DFT results

According to hybrid DFT (HSE06), MoPO5 [C2/c] has a magnetization M of 0.14 μB/atom.
At the DFT (r2SCAN) level, CrMo₃N₄ [R-3m] (remark: doubtful) shows a magnetization M of 0.38 μB/atom.
At the DFT-PBEsol level, Ni₃Co₃PtMn [Amm2] shows a magnetization M of 1.25 μB/atom.
According to hybrid DFT (HSE06), LiLa2FeO6 [R-3] (+0.75% uniaxial strain along [0001]) (remark: not the ground state) has a magnetization M of 0.30 μB/atom.
According to DFT-PBEsol, VTiO₄ [I-4m2] (ε_biax = +0.75% in the (001) plane) has a magnetization M of 0.16 μB/atom.
At the DFT (r2SCAN) level, Cr₂FeTe₄ [C2/m] shows a magnetization M of 1.22 μB/atom.
At the DFT (r2SCAN) level, MnPtCu2 [P4/mmm] shows a magnetization M of 1.17 μB/atom.
At the hybrid DFT (HSE06) level, Co2NiPd [P21/m] (on the lattice of Co2NiCu) (remark: doubtful: the cell isn't fully relaxed) shows a magnetization M of 1.33 μB/atom.
According to DFT-PBEsol, Ni₄Co₅ [I4/mmm] (under +2.25% shear between [001] and [110]) has a magnetization M of 1.17 μB/atom.
At the hybrid DFT (HSE06) level, Sn₂Co₄Fe₃ [P-3m1] (with the lattice vectors of Fe₃Co₄Ge₂) shows a magnetization M of 1.75 μB/atom.
According to DFT-PBEsol, In₅Au₃Co₃Pd [P3m1] has a magnetization M of 0.22 μB/atom.
At the DFT-PBEsol level, pyrochlore V₂Lu₂O₇ (↑↓↑↓ spin stacking of (001) planes) shows a magnetization M of 0.00 μB/atom. When V2Lu2O7 (pyrochlore, Fd-3m) is measured, the saturation moment per atom is 0.169 μB (4.2 K).
According to DFT (LDA), HfFe4Al8 [I4/mmm] (at 5 GPa) has a magnetization M of 0.31 μB/atom.
According to optB86b-vdW, PdCo₆Rh [P-6m2] has a magnetization M of 1.40 μB/atom.
At the DFT-PBEsol level, VF3Cl [Pm-3m] (remark: doubtful: the run may have ended in a false, metastable or unconverged electronic or spin state) shows a magnetization M of 0.37 μB/atom.
At the DFT-PBEsol level, anti-ThCr2Si2-type BiDy₂O₂ (under an applied pressure of 5 GPa) shows a magnetization M of 1.97 μB/atom.